Task: estimate the HSE06+SOC result for In0.0625Al0.9375N/GaN on GaN(0001).
Answer: electron barrier from the first layer into the second -0.974 eV, calculated first layer's gap 4.718 eV and calculated second layer's gap 3.223 eV

Q: What does HSE06+SOC give for the In0.3125Al0.3125Ga0.375Sb/InAsSb (Sb fraction 0.8125) heterojunction, strained to In0.3125Ga0.6875Sb (001) (remark: a layer has next to no gap)?
A: The electron barrier from the first layer into the second is -0.570 eV, the hole barrier from the first layer into the second is -0.166 eV, the calculated first layer's gap is 0.750 eV and the calculated second layer's gap is 0.015 eV.